First-principles data

Within r²SCAN+D3(BJ), MgLaAg2Hg2 (space group P-3m1, no. 164) is found to have an E_f of -0.31 eV atom⁻¹.
BeZn3S4 (space group P-4m2) was studied in GGA-PBEsol (remark: without LO-TO splitting), where its ω_max(Γ) equals 562 cm-1.
Cd4ZnSe5 (space group I-4m2) was studied in PET-OMat-S+D3(BJ) (machine-learned potential), where its polycrystalline shear modulus in the Voigt-Reuss-Hill approximation equals 16.10 GPa, its polycrystalline Young's modulus (Hill) equals 43.78 GPa, its elastic constant C11 equals 78.06 GPa, its elastic constant C12 equals 31.08 GPa, its elastic constant C13 equals 46.13 GPa and its elastic constant C33 equals 65.72 GPa.
Sr3CaPt6Cu2 (space group R3m, no. 160) was studied in r²SCAN+SOC, where its density of states within about 0.4 eV of the Fermi energy equals 0.453 states/eV per atom.
Within r²SCAN, NbHfCN (space group R3m) is found to have an E_f of -1.27 eV atom⁻¹.
Within r²SCAN+D4, LuNaSSe (space group R-3m, no. 166) is found to have an electron band mass of 0.78 m_e.
AlB2N3 (space group Imm2) (+2% biaxial strain in the (010) plane) was studied in PBEsol on HSE06 bands with spin–orbit coupling, where its electron mobility averaged over all directions at 300 K equals 596.8 cm²/Vs, its electron mobility μn (avg. in strained plane, T = 300 K) equals 602.8 cm²/Vs, its out-of-plane electron mobility at 300 K under in-plane strain equals 584.7 cm²/Vs, its hole mobility at 300 K averaged over x, y and z equals 149.2 cm²/Vs, its average hole mobility in the strained plane at 300 K equals 213.2 cm²/Vs and its 300 K hole mobility in the direction normal to the strained plane equals 21.26 cm²/Vs.
Hf5Ga2C3 (space group R-3m, no. 166) (at 4 gigapascals) was studied in r²SCAN, where its volume change equals -2.344 %.
CsRbK2Br4 (space group P2/m, no. 10) was studied in GGA-PBEsol (remark: without LO-TO splitting), where its ω_max(Γ) equals 122 cm-1.
CaMgPt2Al (space group I-4m2, no. 119) was studied in r²SCAN+SOC, where its density of states within about 0.2 eV of the Fermi energy equals 0.366 states/eV per atom.
Ni2CuAl (space group I4/mmm, no. 139) was studied in r²SCAN, where its average volume per atom equals 11.2 Å³/atom.
LaAgPb (space group P63mc, no. 186) was studied in DFT-LDA (remark: doubtful: it includes the strain energy of another functional's geometry), where its E_f equals -0.54 eV atom⁻¹.